Calculated properties

Crystal & Space group & System & Method & Result & lab value \\
\hline
chalcopyrite ZnGeAs2 & - & - & r²SCAN & lattice parameter a 5.673 Å; lattice parameter c 11.20 Å & a = 5.672, c = 11.153 Å (chalcopyrite, 298 K) \\
Zr3VTe8 & R-3m, no. 166 & As_Te (next to 1 V and 2 Zr), 1 out of 16 & rVV10 & lattice parameter a 7.840 Å; lattice parameter c 20.82 Å; average distance from the impurity site to the 3 nearest atoms 2.625 Å; volume change per atom -1.195 % & - \\
Cs2TaI6 & Fm-3m & S substituting for I, 1 in 24 & r²SCAN & lattice parameter a 11.64 Å; mean distance between the dopant and the closest atom 2.180 Å; volume change per atom -0.620 % & - \\
InAl4Sb5 & I-4, no. 82 & - & PBEsol & lattice parameter a 9.839 Å; lattice parameter c 6.226 Å; density ρ 4.582 g/cm^3; average nearest-neighbour interatomic distance 2.680 Å; shortest interatomic distance 2.664 Å & - \\